DFT results

Crystal	Case	Functional	Remark	Result
sublimation Sn3(Me)6S3(s) → Sn3(Me)6S3(g)	molecular crystal, space group P21/c, Z = 8 in the primitive cell	rev-vdW-DF2	this method missed its lab check on differences between like compounds; this functional's sublimation energies depend on the pseudopotentials	E_sub (no ZPE or thermal corrections) 117.8 kJ/mol; approximate solid-to-gas enthalpy change at 298 K (static energy change − 2RT) 112.8 kJ/mol; negative of the intermolecular lattice energy 128.3 kJ/mol; intramolecular energy change on going from the crystal conformation to the relaxed gas-phase conformation -10.5 kJ/mol
solid Si8H8O12 (SMILES O1[SiH]2O[SiH]3O[SiH]4O[SiH]1O[SiH]1O[SiH](O2)O[SiH](O3)O[SiH](O4)O1)	molecular crystal, space group R-3, 1 formula unit per primitive cell	PBE0-D4//rev-vdW-DF2	the same calculation in rev-vdW-DF2 missed its lab check on differences between like compounds	E_sub (no ZPE or thermal corrections) 145.8 kJ/mol; solid-to-gas enthalpy change at 298 K 140.4 kJ/mol; van der Waals (D4) contribution to the static-lattice sublimation energy 162.9 kJ/mol